DFT results

Calculations on Cs2SiAs2 (#72) with rev-vdW-DF2 yield a magnetization M of 0.00 Bohr magnetons per atom.
Calculations on Sr4Zr4O11 (#6) with r²SCANh yield a magnetization M of 0.00 Bohr magnetons per atom.
Calculations on lead cobalt tungstate (#12) with r²SCAN+rVV10 yield a magnetization M of 0.00 Bohr magnetons per atom.
Calculations on HfPtZn2 (#63) with DFT-r2SCAN yield a magnetization M of 0.00 Bohr magnetons per atom.
Calculations on Sc2OsIr (#225) with DFT-PBEsol yield a magnetization M of 0.00 Bohr magnetons per atom.
Calculations on Na2ZrGeO5 (#14) with DFT-r2SCAN yield a magnetization M of 0.00 Bohr magnetons per atom.
Calculations on Ac7Rh5 (#12) with DFT-r2SCAN yield a magnetization M of 0.00 Bohr magnetons per atom.
Calculations on ScNi12B6 (#36) with DFT-r2SCAN yield a magnetization M of 0.00 Bohr magnetons per atom.
Calculations on Ca2MgGe2O7 (#113) with DFT-r2SCAN yield a magnetization M of 0.00 Bohr magnetons per atom.
Calculations on FePd13 (C2/m) with DFT-r2SCAN yield a magnetization M of 0.57 Bohr magnetons per atom.
Calculations on BaIn2P2 (#11) with r²SCAN+rVV10 yield a magnetization M of 0.00 Bohr magnetons per atom.
Calculations on CaCu3S3 (R-3) with DFT-r2SCAN yield a magnetization M of 0.00 Bohr magnetons per atom.
With DFT-r2SCAN, we obtain for Ba24Bi15NbO64 (#160) a magnetization M of 0.00 Bohr magnetons per atom.
Calculations on Zn8Ge8Te8SO47 (#1) with PBE0 yield a magnetization M of 0.00 Bohr magnetons per atom.
With DFT-r2SCAN, we obtain for Dy2Cu2Sn (Cmmm) (remark: 4f moments left out) a magnetization M of 0.00 Bohr magnetons per atom.
With DFT-r2SCAN, we obtain for Zr3NiB3 (#63) a magnetization M of 0.00 Bohr magnetons per atom.
With r²SCAN+rVV10, we obtain for Ba3Mg2Bi4 (#12) a magnetization M of 0.00 Bohr magnetons per atom.
Calculations on Tb2NiIr (P21/m) with DFT-r2SCAN (remark: 4f moments left out) yield a magnetization M of 0.00 Bohr magnetons per atom.
With DFT-r2SCAN, we obtain for SrMn4O8 (#87) a magnetization M of 0.00 Bohr magnetons per atom.
With r²SCAN+rVV10, we obtain for Mg2InSbN4 (#7) a magnetization M of 0.00 Bohr magnetons per atom.
With DFT-r2SCAN, we obtain for cubic antiperovskite Ca3AuN a magnetization M of 0.00 Bohr magnetons per atom.
Calculations on Gd3Pd2Tl3 (P-62m) with DFT-r2SCAN yield a magnetization M of 0.00 Bohr magnetons per atom.
With DFT-r2SCAN, we obtain for AuRuTe4 (#10) a magnetization M of 0.00 Bohr magnetons per atom.
With r²SCANh, we obtain for La17Bi6InO36 (#1) a magnetization M of 0.00 Bohr magnetons per atom.
With DFT-r2SCAN, we obtain for Rh3Pb2S2 (R-3m) a magnetization M of 0.00 Bohr magnetons per atom.
Calculations on AgIn3As2S2 (#115) with r²SCAN+rVV10 yield a magnetization M of 0.00 Bohr magnetons per atom.
With DFT-r2SCAN, we obtain for SrAgP (P63/mmc) a magnetization M of 0.00 Bohr magnetons per atom.
Calculations on Ho6WO12 (#148) with DFT-r2SCAN (remark: 4f moments left out) yield a magnetization M of 0.00 Bohr magnetons per atom.
With DFT-r2SCAN, we obtain for AgO2 (#136) a magnetization M of 0.00 Bohr magnetons per atom.
With DFT-HSE06, we obtain for PbNiIO6 (P312) (remark: the magnetic order is undecided) a magnetization M of 0.11 Bohr magnetons per atom.
With DFT-r2SCAN, we obtain for Cs4BaCl6 (#167) a magnetization M of 0.00 Bohr magnetons per atom.
With r²SCAN+rVV10, we obtain for CuSbSe (#62) a magnetization M of 0.00 Bohr magnetons per atom.